At the r2SCAN meta-GGA level, interstitial P in Zr3C2N (P-3m1) (remark: with one N atom pushed out of its site) shows a binding energy (BE) of one additional P atom of -5.24 eV and a ΔV on adding one P atom of 20.9 Å3.
According to r2SCAN meta-GGA, a P interstitial defect in Y₂Zr₂N₃ (C2/m) has a binding energy (BE) of one additional P atom of 1.67 eV, a ΔV on adding one P atom of 10.6 Å3 and a change in total magnetic moment of the cell on adding one P atom of 0.00 μ_B.
At the r2SCAN meta-GGA level, a P interstitial defect in Co₁₄Al (P4₂/mnm) shows a binding energy (BE) of one additional P atom of -0.68 eV, a ΔV on adding one P atom of 14.7 Å3 and a change in total magnetic moment of the cell on adding one P atom of -1.71 μ_B.
At the r2SCAN meta-GGA level, interstitial P in HfNb3C4 (Pm-3m) (remark: with one C atom pushed out of its site) shows a binding energy (BE) of one additional P atom of -4.74 eV and a ΔV on adding one P atom of 20.7 Å3.
According to r2SCAN meta-GGA, a P interstitial defect in Fe₈Pt (I4/mmm) has a binding energy (BE) of one additional P atom of -1.92 eV, a ΔV on adding one P atom of 18.1 Å3 and a change in total magnetic moment of the cell on adding one P atom of -0.37 μ_B.
According to r2SCAN meta-GGA, a P interstitial defect in Ta₂Ge (Pnma) has a binding energy (BE) of one additional P atom of -1.83 eV, a ΔV on adding one P atom of 17.5 Å3 and a change in total magnetic moment of the cell on adding one P atom of 0.00 μ_B.
According to r2SCAN meta-GGA, interstitial P in ScTi2N (Cmmm) has a binding energy (BE) of one additional P atom of 0.44 eV, a ΔV on adding one P atom of 19.4 Å3 and a change in total magnetic moment of the cell on adding one P atom of 0.00 μ_B.
At the r2SCAN meta-GGA level, a P interstitial defect in zeta-Ti₄N₃ shows a binding energy (BE) of one additional P atom of -0.10 eV, a ΔV on adding one P atom of 15.5 Å3 and a change in total magnetic moment of the cell on adding one P atom of 0.00 μ_B.
At the r2SCAN meta-GGA level, the P self-interstitial in NaMg₄P₃ (R3̄m) shows a binding energy (BE) of one additional P atom of -1.74 eV, a ΔV on adding one P atom of 32.1 Å3 and a change in total magnetic moment of the cell on adding one P atom of 1 μ_B.
According to r2SCAN meta-GGA, a P interstitial defect in Sc₅S₇ (C2/m) has a binding energy (BE) of one additional P atom of -2.08 eV, a ΔV on adding one P atom of 26.5 Å3 and a change in total magnetic moment of the cell on adding one P atom of 0.00 μ_B.